Crystal  Space group  Functional  Remark  Formation energy [eV/atom]  measured
tetragonal Rb2CuBr7  I4/mmm, tetragonal  DFT (PBEsol)  -  -0.96  -
cubic RhTi7  Fm-3m, cubic  PET-OMAD-S (machine-learned potential)  -  -0.09  -
RuRh4Si5  Cmmm  r2SCAN meta-GGA  doubtful: it includes the strain energy of another functional's geometry  -0.49  -
cubic Ni2GeSe4  Fd-3m, cubic  DFT-LDA  -  -0.21  -
Hg3ZnSe2Te2  Pmm2  MS-B86bl  doubtful: it includes the strain energy of another functional's geometry  -0.26  -
orthorhombic Au2FeGeSe4  Pmn2_1, orthorhombic  r2SCAN meta-GGA  not the ground state; doubtful: it includes the strain energy of another functional's geometry  -0.13  -
orthorhombic Y4PtAl3  Pmm2, orthorhombic  MACE-MPA-0 (machine-learned potential)  -  -0.64  -
monoclinic ordered NiCoSi0.75Ge0.25  Pm, monoclinic  DFT (PBEsol)  -  -0.49  -
cubic MnPd2Ga  Fm-3m, cubic  rSCAN  doubtful: it includes the strain energy of another functional's geometry  -0.60  formation enthalpy = -218 kJ/mol (L21)
ZrRu2Sn  Fm-3m  r2SCAN meta-GGA  -  -0.66  -
cubic V3Ag  Pm-3m, cubic  PET-OMAD-S (machine-learned potential)  -  0.36  -
monoclinic C8H4Cl2O2  C2/c, monoclinic  r²SCAN+D3(BJ)-ATM  doubtful: it includes the strain energy of another functional's geometry  -0.18  -
orthorhombic V5Ge  Cmmm, orthorhombic  BEEF-vdW  -  -0.17  -
triclinic C18H12AuS12  P-1, triclinic  N12  doubtful: it includes the strain energy of another functional's geometry  0.08  -
tetragonal La4Sn2O  I4/mmm, tetragonal  BEEF-vdW  doubtful: it includes the strain energy of another functional's geometry  -1.32  -
orthorhombic ordered BaZn0.5Mg0.5  Imm2, orthorhombic  PET-OMat-S (machine-learned potential)  -  -0.07  -